First-principles data

MgTe in No. 166 | r2SCAN+rVV10 | formation energy from the elements -0.67 eV atom⁻¹ [experiment: MgTe (phase not stated): formation enthalpy = -50 kcal/mol, or -1.08 eV/atom (298 K)]